First-principles data

Q: What does r²SCAN+rVV10//rev-vdW-DF2 give for cleavage of hydrogen from surface-bound SiH<sub>2</sub>I<sub>2</sub>, with SiHI<sub>2</sub> and H both staying adsorbed, on Mo<sub>3</sub>Si(110) terminated by silicon (remark: not checked against measurements)?
A: The ΔE of reaction with adsorbates at infinite separation is -0.08 eV.

Q: What does r²SCAN+rVV10//rev-vdW-DF2 give for the reaction CH3CH2CH2CH3* → CH3CH2CH2CH2* + H* on Ru(0001) (remark: not checked against measurements)?
A: The ΔE of reaction with adsorbates at infinite separation is -0.36 eV.

Q: What does optB88-vdW//rev-vdW-DF2 give for the surface reaction Mo(cyclo[C(CH<sub>2</sub>)CHCHCHCHCH])_ads → Mo_ads + cyclo[C(CH<sub>2</sub>)CHCHCHCHCH]_ads on Mo(110) (remark: this method puts whole depositions too far uphill)?
A: The ΔE of reaction with adsorbates at infinite separation is -0.09 eV.

Q: What does optB88-vdW//rev-vdW-DF2 give for the elementary step CCN* + * → CN* + C* on Rh(111) (remark: not checked against measurements)?
A: The ΔE of reaction with adsorbates at infinite separation is 0.04 eV.

Q: What does rev-vdW-DF2//r²SCAN+rVV10 give for the reaction O-H* + Si(nPr)(OMe)3 → O-Si(nPr)(OMe)2* + MeOH (Si(nPr)(OMe)3 = trimethoxy(propyl)silane) on hydroxylated monoclinic ZrO<sub>2</sub>(-111) with 4.5 bridging OH nm⁻² (1.33 nm² periodic slab model) (remark: not checked against measurements)?
A: The energy change of reaction from isolated reactants to adsorbed products is -1.73 eV, the reaction energy between isolated reactants and isolated products is -0.90 eV and the product desorption energy is 0.83 eV.

Q: What does optB88-vdW//rev-vdW-DF2 give for the reaction cyclo[CH2CHCHCHCHCH]* → C6H6* + H* on N/Ti-terminated TiN(100) (remark: not checked against measurements)?
A: The ΔE of reaction with adsorbates at infinite separation is 0.15 eV.

Task: estimate the RPBE//rev-vdW-DF2 result for the reaction Ti(CH3CH(CH2)CH3)Cl3* → TiCl3* + CH3CH(CH2)CH3* on Al-terminated Al3Ti(110) (remark: this method puts whole depositions too far uphill).
Answer: ΔE of reaction with adsorbates at infinite separation -0.08 eV

Q: What does optB88-vdW//r²SCAN+rVV10 give for the reaction WF6 → WF5* + F* at a full inhibitor layer of (dimethylamino)trimethylsilane (bound by SiMe3(NMe2) + H* → SiC3H9* + C2H7N; 2.8 per nm²) on non-crystalline SiO<sub>2</sub> with 4.1 surface OH groups per square nanometer (1.45 nm² periodic slab model) (remark: not checked against measurements; one patch of a glass that a learned potential made; the slab has a lower form)?
A: The energy change of reaction from isolated reactants to adsorbed products is 0.53 eV.

Q: What does r²SCAN+rVV10//rev-vdW-DF2 give for the reaction CH3CH2C* → CH3CHC* + H* on Pt(111) (remark: not checked against measurements)?
A: The ΔE of reaction with adsorbates at infinite separation is 0.04 eV.

Q: What does r²SCAN+rVV10//rev-vdW-DF2 give for SiH<sub>2</sub>Cl(a) → SiH<sub>2</sub>(a) + Cl(a) on CoSi<sub>2</sub>(110)-Co/Si (remark: not checked against measurements)?
A: The ΔE of reaction with adsorbates at infinite separation is -0.08 eV.

Task: estimate the r²SCAN+rVV10//rev-vdW-DF2 result for cleavage of iodine from surface-bound AlBrI<sub>2</sub>, with AlBrI and I both staying adsorbed, on Al<sub>3</sub>Ta(110) terminated by aluminum (remark: this method puts whole depositions too far uphill).
Answer: ΔE of reaction with adsorbates at infinite separation 0.32 eV

Task: estimate the rev-vdW-DF2 on r²SCAN+rVV10 geometries result for the reaction Si-O + H2 → Si-H + H-O of one molecule with one Si-O bond in low-k organosilicate glass (SiCOH) with a 1:1 CH3:Si ratio (Si<sub>22</sub>C<sub>22</sub>O<sub>33</sub>H<sub>66</sub> supercell) (at one 1.63 Å bond in a bridge with Si–O–Si angle 135°, chosen for an energetically low product, nearest neighbours 3 O and 1 C for the attacked Si and 2 Si for the leaving O) (remark: the same calculation in r2SCAN+rVV10 missed its lab check on reaction energies; the glass is a bond-switching model).
Answer: energy of the product minus that of the free molecule plus the empty glass 0.71 eV

Task: estimate the rev-vdW-DF2 result for the reaction SiHCl3* → SiCl3* + H* on Si-terminated hexagonal MoSi2(10-11) (remark: not checked against measurements).
Answer: ΔE of reaction with adsorbates at infinite separation -0.68 eV

Q: What does RPBE//rev-vdW-DF2 give for the elementary step C<sub>2</sub>H<sub>4</sub>* → CH<sub>2</sub>CH* + H* on CH-covered Ir(111) with 7.8 preadsorbed CH per nm² (periodic surface cell of 1.03 square nanometres) (remark: not checked against measurements)?
A: The ΔE of reaction with adsorbates at infinite separation is 0.05 eV.

Q: What does optB88-vdW//rev-vdW-DF2 give for the reaction CCCHO* + O* → CCCO* + OH* on the Cu(111) surface (remark: not checked against measurements)?
A: The ΔE of reaction with adsorbates at infinite separation is -0.29 eV.

Task: estimate the RPBE//rev-vdW-DF2 result for the reaction Sc(N(CH3)2)3* → Sc(CH3NCH2)(N(CH3)2)2* + H* on Al/Sc-terminated Al3Sc(111) (remark: this method puts whole depositions too far uphill).
Answer: ΔE of reaction with adsorbates at infinite separation 0.18 eV

Q: What does HSE06-D3(BJ)//r²SCAN+rVV10 give for the reaction O-H* + SiMe2(NMe2)2 → O-SiMe2(NMe2)* + HNMe2 (SiMe2(NMe2)2 = bis(dimethylamino)dimethylsilane) on non-crystalline HfO<sub>2</sub> with 6.7 surface OH groups per square nanometer (1.19 nm² periodic slab model) (remark: not checked against measurements; one patch of a glass that a learned potential made; other bonds change too)?
A: The reaction energy between isolated reactants and isolated products is -0.82 eV and the product desorption energy is 0.60 eV.

Q: What does ωB97M-V//r²SCAN+rVV10 give for the reaction Ge-H* + SnCl4 → Ge-SnCl3* + HCl on H/Ge(100)-(2×1) at one H per dimer atom (1.28 nm² periodic slab model) (remark: not checked against measurements)?
A: The reaction energy between isolated reactants and isolated products is -0.61 eV.

Task: estimate the RPBE//rev-vdW-DF2 result for the surface reaction Mo(NH<sub>2</sub>)I(ads) → MoI(ads) + NH<sub>2</sub>(ads) on Mo/N-terminated β-Mo<sub>2</sub>N(001) (remark: this method puts whole depositions too far uphill; the program warned about an electronic state).
Answer: ΔE of reaction with adsorbates at infinite separation 0.91 eV

Task: estimate the rev-vdW-DF2//r²SCAN+rVV10 result for the reaction nPrCOOH → C4H7O2* + H* (nPrCOOH = butanoic acid) on amorphous Al2O3 with 7.2 OH per nm² (1.11 nm² cell) (remark: not checked against measurements; one patch of a glass that a learned potential made; other bonds change too; the slab has a lower form).
Answer: energy change of reaction from isolated reactants to adsorbed products -1.50 eV

Task: estimate the HSE06-D3(BJ)//r²SCAN+rVV10 result for the reaction Ru(tmm)(CO)3 → Ru(tmm)(CO)2* + CO (Ru(tmm)(CO)3 = tricarbonyl(trimethylenemethane)ruthenium) on amorphous MoO3 with 4.1 OH per nm² (a model of molybdenum's native oxide) (1.46 nm² cell) (remark: not checked against measurements; its electronic state is in doubt; may be too low, as electrons probably enter the slab's coarsely sampled conduction band; one patch of a glass that a learned potential made).
Answer: energy change of reaction from isolated reactants to adsorbed products 0.95 eV, reaction energy between isolated reactants and isolated products 1.12 eV, overall energy change from isolated reactants to isolated products (with annealing of the surface) 1.06 eV and product desorption energy 0.17 eV

Q: What does RPBE//rev-vdW-DF2 give for the formation of SiF<sub>2</sub>* and an adsorbed hydrogen atom from SiHF<sub>2</sub>* on silicon-terminated C49-type TiSi<sub>2</sub>(021) (Miller indices for a < c < b) (remark: not checked against measurements)?
A: The ΔE of reaction with adsorbates at infinite separation is -0.29 eV.

Q: What does r²SCAN+rVV10//rev-vdW-DF2 give for SiCl<sub>3</sub>* dissociation to SiCl<sub>2</sub>* + Cl* over Si-terminated TiSi(210) (lattice constants b < c < a) (remark: not checked against measurements)?
A: The ΔE of reaction with adsorbates at infinite separation is -0.04 eV.

Task: estimate the RPBE//rev-vdW-DF2 result for the reaction HF* → F* + H* on Al-terminated θ-CuAl2(001) (remark: not checked against measurements).
Answer: ΔE of reaction with adsorbates at infinite separation -1.59 eV

Task: estimate the optB88-vdW//rev-vdW-DF2 result for cleavage of hydrogen from surface-bound COOH, with CO<sub>2</sub> and H both staying adsorbed, on RuAl(100) terminated by aluminum (remark: not checked against measurements).
Answer: ΔE of reaction with adsorbates at infinite separation -0.73 eV

Q: What does rev-vdW-DF2//r²SCAN+rVV10 give for the ligand transfer F* + Zn(CH3)2 → CH3* + ZnF(CH3), which hands CH3 to a top Zn atom (originally bonded to 4 F and 1 O) on F-terminated wurtzite ZnO(10-10) with 11.9 F/nm² (in-plane supercell area: 1.34 nm2) (remark: not checked against measurements; other bonds change too; the surface is metastable, as it has a lower form)?
A: The ΔE (separated reactants → separated products) is 0.37 eV, the reaction energy before product desorption, relative to the separated reactants is -0.73 eV and the desorption energy (E<sub>des</sub>) of the gas-phase product is 1.10 eV.

Q: What does rev-vdW-DF2//r²SCAN+rVV10 give for the etch step HBr(g) → Br (on 1 Ga) + H (on 1 N) (HBr splitting its H-Br bond, starting over Ga and N) on bare GaN(10-10) (0.99 nm² cell) (remark: not checked against measurements)?
A: The ΔE (separated reactants → product) is -3.04 eV.

Q: What does rev-vdW-DF2 give for the reaction Ni(EtCp)* + O* → Ni(cyclo[C(CHCH3)CHCHCHCH])* + OH* on Ni(111) (remark: this method puts whole depositions too far uphill)?
A: The ΔE of reaction with adsorbates at infinite separation is 0.15 eV.

Task: estimate the HSE06-D3(BJ)//r²SCAN+rVV10 result for the reaction O-[C3H9Si]* + Hf(NMe2)4 → O-Hf(NMe2)3* + [C3H9Si]NMe2 (Hf(NMe2)4 = tetrakis(dimethylamido)hafnium) at a full inhibitor layer of (dimethylamino)trimethylsilane (bound by SiMe3(NMe2) + H* → SiC3H9* + C2H7N; 3.4 per nm²) on amorphous InGaZnO4 with 6.9 OH per nm² (1.16 nm² cell) (remark: not checked against measurements; one patch of a glass that a learned potential made; the slab has a lower form).
Answer: energy change of reaction from isolated reactants to adsorbed products 1.70 eV and reaction energy between isolated reactants and isolated products 0.32 eV

Q: What does optB88-vdW//r²SCAN+rVV10 give for the reaction O-H* + SiMe2(NMe2)2 → O-SiMe2(NMe2)* + HNMe2 (with further changes of bonds; SiMe2(NMe2)2 = bis(dimethylamino)dimethylsilane) on native oxide of tungsten, modeled as amorphous WO<sub>3</sub> with 4.1 OH per nm² (1.46 nm² periodic slab model) (remark: not checked against measurements; one patch of a glass that a learned potential made; other bonds change too)?
A: The energy change of reaction from isolated reactants to adsorbed products is -2.37 eV, the reaction energy between isolated reactants and isolated products is -1.78 eV and the product desorption energy is 0.60 eV.

Task: estimate the r²SCAN on r²SCAN+rVV10 geometries result for the reaction Si-N + H2 → Si-H + H-N of one molecule with one Si-N bond in a-Si<sub>2</sub>N<sub>2</sub>O (attack at Si bearing 1 O and 3 N, one 1.75 Å bond chosen as representative, leaving N attached to 3 Si with its other bonds 119° and 132° from it) (remark: the same calculation in r2SCAN+rVV10 missed its lab check on reaction energies; a learned potential made the glass).
Answer: energy of the product minus that of the free molecule plus the empty glass 1.80 eV

Task: estimate the rev-vdW-DF2 result for scission of surface-bound CH<sub>3</sub>NC(CH<sub>3</sub>)NC into surface-bound CH<sub>3</sub>CNCH<sub>3</sub> and CN on the Al/Ni termination of NiAl(110) (remark: not checked against measurements).
Answer: ΔE of reaction with adsorbates at infinite separation 0.10 eV